- Ga2MgN4Sn in No. 7: an optimally tuned hybrid (PBE-based, with a spin-orbit correction) theoretical difference between the minimum direct gap and the fundamental gap with the optimally tuned hybrid functional 0.00 eV
- CS2O3F2 in P3121, scheme: MBD, parts: molecules: HSE06+TS (on r²SCAN+rVV10's structures) TS-corrected HSE06 lattice energy E_latt 69.8 kJ mol⁻¹
- AsLiMg in No. 216: AFQMC on the volume (with the RPA's size correction) B0 (AFQMC) 50.5 GPa, AFQMC atomic volume 19.51 Å3/atom, AFQMC volume correction -0.1 %
- Mn2ZnGa in P4/mmm: PBEsol+DMFT at 600 K with a fixed double counting, paramagnetic energy gap from paramagnetic DMFT 0.0 eV, largest single-axis instantaneous local moment from dynamical mean-field theory 3.35 μB, local magnetic moment at long times in dynamical mean-field theory 3.11 μB
- MnP2O7 in P63/m: r²SCAN+U (remark: the magnetic order is undecided) largest local moment 2.58 μB, saturation magnetisation μ_0M_s 0.29 T, magnetic energy difference ΔE = E_other − EFM (lowest-energy other order) 0.0 meV per magnetic atom
- Mg2O3V in No. 12, start: HSE06: spin-polarised G₀W₀@HSE06 HSE06+G0W0 offset of the lowest empty d level above the conduction band minimum 1.33 eV
- CrNiSi in No. 62: r2SCAN meta-GGA enthalpy of formation -0.42 eV atom⁻¹
- Cu7Mn11O24 in No. 1: r²SCAN+U largest local moment 3.46 μB, saturation magnetisation μ_0M_s 0.96 T, absolute spin polarisation at the Fermi level 100 %, magnetic energy difference ΔE = E_other − EFM (lowest-energy other order) -13 meV per magnetic atom
- V2WO6 in P42/mnm: r²SCAN+U net magnetic moment μ 0.00 μB per atom
- CNb2S MAX phase in No. 194: r2SCAN meta-GGA volume 13.8 Å3/atom
- tetragonal CeNbO4: r2SCAN meta-GGA (remark: the magnetic order is undecided) largest local moment 0.94 μB, saturation magnetisation μ_0M_s 0.14 T, magnetic energy difference ΔE = E_other − EFM (lowest-energy other order) 0.0 meV per magnetic atom
- VP2 in C2/m: r²SCAN, quasi-harmonic to first order average linear CTE at 300 K (r2SCAN) 7.1 ×10⁻⁶ K⁻¹, mean linear CTE (300–1000 K, r2SCAN) 8.1 ×10⁻⁶ K⁻¹, mode-averaged Grüneisen parameter at 300 K calculated with the r²SCAN functional 1.30, (∂P/∂T)_V at 300 K (r2SCAN) 3.29 MPa/K
- two-layer pseudowollastonite (CaSiO3) in C2/c: r2SCAN meta-GGA enthalpy of formation -3.26 eV atom⁻¹ [expt.: formation enthalpy = -377.4 kcal/mol (α (pseudowollastonite), 298 K)]
- Ni2Y3Zn9 in No. 71, (010)-oriented surface, spin-restricted: r2SCAN meta-GGA surface formation energy 1.29 J/m^2
- Mn2O12P3 in No. 148: r²SCAN+U (remark: the magnetic order is undecided) net magnetic moment μ 0.06 μB per atom
- I6PdSe2 in No. 2, (01-2)-oriented surface: r²SCAN+rVV10 surface formation energy 0.20 J/m^2
- Ir2Pt4Si5 in No. 11: r2SCAN meta-GGA net magnetic moment μ 0.00 μB per atom
- Ca2Cu2Si in No. 71: r2SCAN meta-GGA bulk elastic modulus 62 GPa
- AgI3V in No. 148: r2SCAN meta-GGA (remark: the magnetic order is undecided) largest local moment 2.69 μB, saturation magnetisation μ_0M_s 0.21 T, magnetic energy difference ΔE = E_other − EFM (lowest-energy other order) 0.0 meV per magnetic atom
- Ca2H6Ru in No. 225: HSE06 hybrid DFT theoretical bandgap 3.91 eV
- Fe13Ge2 in P-1: r2SCAN meta-GGA bulk elastic modulus 160 GPa
- Ge2Ir in No. 225, (331)-oriented surface: r2SCAN meta-GGA surface formation energy 1.03 J/m^2
- O6Sc3Ti in No. 148: r2SCAN meta-GGA enthalpy of formation -3.66 eV atom⁻¹
- CoGe2Zr2 in No. 12: r2SCAN meta-GGA enthalpy of formation -0.76 eV atom⁻¹